DFT results

amorphous In-Ga-Zn oxide (In:Ga:Zn = 2:3:1), O atom (neighbours Ga at 1.80 Å (which has 4 O), In at 2.14 Å (6 O), In at 2.14 Å (6 O)), defect-free, quenched sample 6, 1 eV broadening, energy scale calibrated to ZnO's measured peak by r2SCAN with a full core hole (remark: such values missed their lab check; a learned potential made the glass) => E_onset (O K-edge, σ = 0.25 Mb) 532.24 eV, absorption-weighted mean photon energy ⟨E⟩ at the O K edge from 528 to 548 eV 538.25 eV, E_peak (O K-edge XAS, peak 1 of 2) 534.3 eV, O K-edge NEXAFS peak energy (2nd peak out of 2) 537.1 eV
a-InGaZnO4 (cooling rate 270 K/ps), O atom (neighbours Ga at 1.80 Å (which has 4 O), Ga at 1.91 Å (5 O), In at 2.18 Å (5 O); 1.93 Å from the defect) at an O vacancy (charge +2; the missing O was bonded to 1 In, 2 Ga and 1 Zn; nearest metals Ga at 2.1 Å, In at 2.2 Å, Ga at 2.3 Å, Zn at 2.4 Å and Ga at 3.6 Å), 1 eV broadening, energy scale calibrated to ZnO's measured peak by r2SCAN with a full core hole (remark: such values missed their lab check; a learned potential made the glass) => E_onset (O K-edge, σ = 0.25 Mb) 532.45 eV, absorption-weighted mean photon energy ⟨E⟩ at the O K edge from 528 to 548 eV 538.31 eV, oxygen K-shell absorption peak energy Ep (only peak) 534.3 eV